[r2SCAN meta-GGA] normal near-interface Si-Si bond with H introduced at the site in model 3 of the SiO2/Si(001) stack, distance from interface 1 into the Si: 1.6 Å (remark: one site in one model; one charge is only metastable; the passivant doesn't stay bonded at the defect; the defect moves or rebonds away from this site; the same calculation in HSE06 missed its lab check): Fermi energy relative to the Si VBM at which charge states 0 and -1 are equally stable = 0.78 eV